{"compound": "reduced-density amorphous InGaZnO4 (ρ = 5.24 g cm⁻³)", "system": "O atom (bonded to 1 In and 2 Ga; 2.84 Å from the defect) at interstitial H (charge -1; as H on metal; nearest metals Ga at 1.6 Å, Ga at 2.5 Å, In at 2.7 Å, Ga at 3.2 Å and Ga at 3.8 Å)", "method": "LAK on r2SCAN geometries", "remark": "such values missed their lab check; a learned potential made the glass; usually not the lowest form at this charge", "oxygen-17 quadrupolar coupling C_Q [MHz]": 4.93}
{"compound": "amorphous oxide with a metal composition of In:Ga:Zn = 2:1:3", "system": "O atom (bonded to 2 In and 2 Zn; 3.99 Å from the defect) at an O vacancy holding one H (charge +1; as H on metal; the missing O was bonded to 2 In, 1 Ga and 1 Zn; nearest metals In at 2.1 Å, In at 2.3 Å, Ga at 2.3 Å, Zn at 3.0 Å and Zn at 3.4 Å)", "method": "r²SCAN", "remark": "such values missed their lab check; a learned potential made the glass", "oxygen-17 quadrupolar coupling C_Q [MHz]": 3.25, "η (EFG)": 0.57}
{"compound": "amorphous oxide with a metal composition of In:Ga:Zn = 10:1:1", "system": "O atom (bonded to 3 In and 1 Ga; 3.72 Å from the defect) at interstitial H (charge -1; as a hydroxyl; nearest metals In at 2.6 Å, Ga at 2.6 Å, Ga at 2.8 Å, In at 2.8 Å and In at 3.1 Å)", "method": "r²SCAN", "remark": "such values missed their lab check; a learned potential made the glass; it may ionize in a larger cell; metals trap two of the electrons, and in HSE06 such forms are almost never as stable as charge +1; includes a lasting rearrangement of the glass", "oxygen-17 quadrupolar coupling C_Q [MHz]": 2.22, "η (EFG)": 0.22}
{"compound": "amorphous oxide with a metal composition of In:Ga:Zn = 1:3:2", "system": "O atom (bonded to 1 In, 1 Ga and 1 Zn; 2.49 Å from the defect) at an O vacancy holding one H (charge +1; as H on metal; the missing O was bonded to 1 In, 1 Ga and 2 Zn; nearest metals Ga at 1.8 Å, Zn at 1.9 Å, In at 2.4 Å, Zn at 2.6 Å and Ga at 3.6 Å)", "method": "LAK on r2SCAN geometries", "remark": "such values missed their lab check; a learned potential made the glass", "oxygen-17 quadrupolar coupling C_Q [MHz]": 4.11}
{"compound": "amorphous oxide with a metal composition of In:Ga:Zn = 1:1:2", "system": "O atom (bonded to 2 Ga and 2 Zn at 1.87 to 2.07 Å), non-defective cell, melt-quench realization 6", "method": "LAK on r2SCAN geometries", "remark": "such values missed their lab check; a learned potential made the glass", "oxygen-17 quadrupolar coupling C_Q [MHz]": -3.33}
{"compound": "amorphous In-Ga-Zn oxide (In:Ga:Zn = 2:1:1)", "system": "O atom (bonded to 4 In; 3.12 Å from the defect) at an O vacancy (charge 0; the missing O was bonded to 2 In and 1 Ga; nearest metals In at 1.6 Å, In at 1.8 Å, In at 2.7 Å, Ga at 2.8 Å and Ga at 3.4 Å)", "method": "r²SCAN", "remark": "such values missed their lab check; a learned potential made the glass", "oxygen-17 quadrupolar coupling C_Q [MHz]": 1.83, "η (EFG)": 0.76}
{"compound": "amorphous gallium-zinc oxide (2:1 Ga:Zn)", "system": "O atom (bonded to 2 Ga and 1 Zn at 1.83 to 2.07 Å), non-defective cell, melt-quench realization 1", "method": "HSE06 on r2SCAN geometries", "remark": "such values missed their lab check; a learned potential made the glass", "oxygen-17 quadrupolar coupling C_Q [MHz]": 4.44}
{"compound": "Ga2O3 in the amorphous phase", "system": "O atom (neighbours Ga at 1.90 Å (which has 4 O), Ga at 1.91 Å (4 O), Ga at 1.96 Å (5 O); 2.48 Å from the defect) at an O vacancy (charge +2; the missing O was bonded to 3 Ga; nearest metals Ga at 2.3 Å, Ga at 2.4 Å, Ga at 2.7 Å, Ga at 3.0 Å and Ga at 3.3 Å)", "method": "r²SCAN", "remark": "such values missed their lab check; a learned potential made the glass", "oxygen-17 quadrupolar coupling C_Q [MHz]": 7.66, "η (EFG)": 0.17}
{"compound": "amorphous oxide with a metal composition of In:Ga:Zn = 5:1:3", "system": "O atom (bonded to 3 In and 1 Zn at 2.09 to 2.30 Å), non-defective cell, melt-quench realization 2", "method": "r2SCAN with semicore states", "remark": "such values missed their lab check; a learned potential made the glass", "oxygen-17 quadrupolar coupling C_Q [MHz]": 3.70}
{"compound": "amorphous oxide with a metal composition of In:Ga:Zn = 1:2:1", "system": "O atom (bonded to 1 Ga and 2 Zn; 2.84 Å from the defect) at an O vacancy holding one H (charge +1; as H on metal; the missing O was bonded to 3 Ga; nearest metals Ga at 1.7 Å, Ga at 2.7 Å, Zn at 3.2 Å, Ga at 3.3 Å and Zn at 3.5 Å)", "method": "LAK on r2SCAN geometries", "remark": "such values missed their lab check; a learned potential made the glass", "oxygen-17 quadrupolar coupling C_Q [MHz]": 4.04}
{"compound": "amorphous indium-gallium oxide (3:1 In:Ga)", "system": "O atom (bonded to 2 In and 1 Ga; 2.77 Å from the defect) at an O vacancy holding one H (charge +1; as H on metal; the missing O was bonded to 1 In and 2 Ga; nearest metals Ga at 1.7 Å, In at 2.2 Å, Ga at 2.4 Å, Ga at 2.7 Å and Ga at 3.5 Å)", "method": "HSE06 on r2SCAN geometries", "remark": "such values missed their lab check; a learned potential made the glass", "oxygen-17 quadrupolar coupling C_Q [MHz]": 5.53}
{"compound": "amorphous oxide with a metal composition of In:Ga:Zn = 3:1:1", "system": "O atom (bonded to 2 In and 1 Zn; 3.57 Å from the defect) at an O vacancy (charge 0; the missing O was bonded to 2 In and 1 Zn; nearest metals In at 1.3 Å, In at 2.2 Å, Zn at 2.8 Å, Ga at 3.2 Å and In at 3.5 Å)", "method": "LAK on r2SCAN geometries", "remark": "such values missed their lab check; a learned potential made the glass; includes a lasting rearrangement of the glass", "oxygen-17 quadrupolar coupling C_Q [MHz]": 3.75}
{"compound": "amorphous oxide with a metal composition of In:Ga:Zn = 1:3:6", "system": "O atom (bonded to 1 In, 1 Ga and 2 Zn; 2.89 Å from the defect) at an O vacancy holding two H (charge +2; as one H on metal and a hydroxyl; the missing O was bonded to 1 Ga and 3 Zn; nearest metals Ga at 1.8 Å, Zn at 2.1 Å, Zn at 2.3 Å, Zn at 2.8 Å and Zn at 3.3 Å)", "method": "r²SCAN", "remark": "such values missed their lab check; a learned potential made the glass; the structure isn't a minimum in HSE06", "oxygen-17 quadrupolar coupling C_Q [MHz]": 2.89, "η (EFG)": 0.47}
{"compound": "amorphous oxide with a metal composition of In:Ga:Zn = 1:1:4", "system": "O atom (of a hydroxyl; neighbours Zn at 2.01 Å (which has 4 O), Zn at 2.09 Å (5 O), In at 2.21 Å (6 O); H at 0.974 Å; 0.97 Å from the defect) at interstitial H (charge +1; as a hydroxyl; nearest metals Zn at 2.3 Å, Zn at 2.5 Å, Zn at 2.5 Å, In at 2.6 Å and Ga at 2.7 Å)", "method": "HSE06 on r2SCAN geometries", "remark": "such values missed their lab check; a learned potential made the glass", "oxygen-17 quadrupolar coupling C_Q [MHz]": -4.77, "η (EFG)": 0.44}
{"compound": "amorphous oxide with a metal composition of In:Ga:Zn = 5:1:6", "system": "O atom (bonded to 1 In and 2 Zn; 2.80 Å from the defect) at an O vacancy holding one H (charge +1; as H on metal; the missing O was bonded to 2 In and 2 Zn; nearest metals Zn at 1.9 Å, In at 2.0 Å, In at 2.2 Å, Zn at 2.4 Å and Zn at 3.0 Å)", "method": "r²SCAN", "remark": "such values missed their lab check; a learned potential made the glass", "oxygen-17 quadrupolar coupling C_Q [MHz]": 3.73, "η (EFG)": 0.45}
{"compound": "amorphous indium-gallium oxide (1:1 In:Ga)", "system": "O atom (bonded to 1 In and 2 Ga; 3.92 Å from the defect) at interstitial H (charge -1; as a hydroxyl; nearest metals Ga at 2.3 Å, In at 2.5 Å, In at 2.8 Å, In at 3.1 Å and In at 3.4 Å)", "method": "r²SCAN", "remark": "such values missed their lab check; a learned potential made the glass; metals trap two of the electrons, and in HSE06 such forms are almost never as stable as charge +1; includes a lasting rearrangement of the glass", "oxygen-17 quadrupolar coupling C_Q [MHz]": 6.42, "η (EFG)": 0.25}
{"compound": "amorphous indium-zinc oxide (1:2 In:Zn)", "system": "O atom (bonded to 2 In and 2 Zn; 2.94 Å from the defect) at an O vacancy holding two H (charge +2; as one H on metal and a hydroxyl; the missing O was bonded to 2 In and 2 Zn; nearest metals Zn at 1.9 Å, In at 2.0 Å, In at 2.3 Å, Zn at 3.0 Å and Zn at 3.5 Å)", "method": "r²SCAN", "remark": "such values missed their lab check; a learned potential made the glass; the sign means little, as η is near 1", "oxygen-17 quadrupolar coupling C_Q [MHz]": -2.83, "η (EFG)": 0.96}
{"compound": "amorphous indium-zinc oxide (1:5 In:Zn)", "system": "O atom (bonded to 1 In and 3 Zn; 2.86 Å from the defect) at an O vacancy (charge 0; the missing O was bonded to 4 Zn; nearest metals Zn at 1.5 Å, Zn at 1.8 Å, Zn at 2.0 Å, Zn at 2.4 Å and Zn at 3.2 Å)", "method": "r²SCAN", "remark": "such values missed their lab check; a learned potential made the glass", "oxygen-17 quadrupolar coupling C_Q [MHz]": -1.57, "η (EFG)": 0.58}
{"compound": "amorphous oxide with a metal composition of In:Ga:Zn = 3:1:2", "system": "O atom (bonded to 1 In, 1 Ga and 2 Zn at 1.89 to 2.34 Å), non-defective cell, melt-quench realization 7", "method": "HSE06 on r2SCAN geometries", "remark": "such values missed their lab check; a learned potential made the glass; the sign means little, as η is near 1", "oxygen-17 quadrupolar coupling C_Q [MHz]": -2.20}
{"compound": "amorphous Ga-Zn oxide (Ga:Zn = 5:1)", "system": "O atom (bonded to 2 Ga and 1 Zn at 1.87 to 1.88 Å), defect-free, quenched sample 2", "method": "LAK on r2SCAN geometries", "remark": "such values missed their lab check; a learned potential made the glass", "oxygen-17 quadrupolar coupling C_Q [MHz]": 5.04}
{"compound": "amorphous indium-zinc oxide (1:1 In:Zn)", "system": "O atom (bonded to 3 In and 1 Zn at 2.05 to 2.39 Å), non-defective cell, melt-quench realization 4", "method": "r2SCAN with semicore states", "remark": "such values missed their lab check; a learned potential made the glass", "oxygen-17 quadrupolar coupling C_Q [MHz]": 2.48}
{"compound": "amorphous oxide with a metal composition of In:Ga:Zn = 4:1:1", "system": "O atom (bonded to 2 In and 1 Ga; 2.95 Å from the defect) at interstitial H (charge -1; as a hydroxyl; nearest metals In at 2.3 Å, Zn at 2.4 Å, In at 2.6 Å, In at 2.7 Å and In at 3.4 Å)", "method": "LAK on r2SCAN geometries", "remark": "such values missed their lab check; a learned potential made the glass; it may ionize in a larger cell; metals trap two of the electrons, and in HSE06 such forms are almost never as stable as charge +1; includes a lasting rearrangement of the glass", "oxygen-17 quadrupolar coupling C_Q [MHz]": 3.25}
{"compound": "amorphous In-Zn oxide (In:Zn = 5:1)", "system": "O atom (bonded to 4 In and 1 Zn at 2.04 to 2.53 Å), defect-free, quenched sample 1", "method": "r2SCAN with semicore states", "remark": "such values missed their lab check; a learned potential made the glass", "oxygen-17 quadrupolar coupling C_Q [MHz]": 1.35}
{"compound": "amorphous oxide with a metal composition of In:Ga:Zn = 4:2:3", "system": "O atom (bonded to 3 In and 1 Zn; 3.04 Å from the defect) at an O vacancy holding one H (charge -1; as H on metal; the missing O was bonded to 2 In and 1 Ga; nearest metals Ga at 1.7 Å, In at 2.1 Å, Zn at 2.7 Å, In at 3.4 Å and Zn at 3.5 Å)", "method": "HSE06 on r2SCAN geometries", "remark": "such values missed their lab check; a learned potential made the glass; it may ionize in a larger cell; metals trap two of the electrons, and in HSE06 such forms are almost never as stable as charge +1; includes a lasting rearrangement of the glass; the sign means little, as η is near 1", "oxygen-17 quadrupolar coupling C_Q [MHz]": 2.41}